Calculated properties

formula, symmetry, system, functional, maximum PM-phase persistent d-shell moment [μ_B], maximum equal-time d-shell moment [μ_B]
rhombohedral Fe4CoSn2, R-3m, at 6 GPa, PBEsol+DMFT, 2.182, 2.510